First-principles data

With r2SCAN, we obtain for migration of the rhodium interstitial in hexagonal Hf (space group P6_3/mmc) a Rh magnetic moment in the lowest-energy configuration of 0 Bohr magnetons, a relaxation volume in the lowest-energy state of 21.6 Å3 and a minimum Rh-Hf distance in the ground state of 2.45 angstrom.

Calculations on a rhodium atom occupying a vanadium lattice site in hexagonal V2AlC (space group P6_3/mmc) with r2SCAN yield a Rh magnetic moment of 0 Bohr magnetons, a relaxation volume ΔV_rel of 2.1 Å3, a closest Rh-C contact of 2.17 angstrom and a closest Rh-Al contact of 2.57 angstrom.